DFT (r2SCAN) run on Ag4SnTe4 (space group I-42m) finished: atomic volume = 30.3 Å^3/atom
MACE-MPA-0+D3(BJ) (machine-learned potential) run on GeH3Cl (space group Cmc21) (remark: doubtful: it relaxed to a cell whose proportions differ from the given one's by over 8%) finished: atomic volume = 17.4 Å^3/atom